| compound | system | method | remark | molecular adsorption energy (negative if bound) [eV] |
|---|---|---|---|---|
| ruthenium (0001) surface with an ordered (2×2) oxygen adlayer in hcp hollows at 1/4 monolayer coverage | (dimethylamino)trimethylsilane adsorbed, 1.01 nm² surface unit cell | optB88-vdW//r2SCAN+rVV10 | not checked against measurements | -1.03 |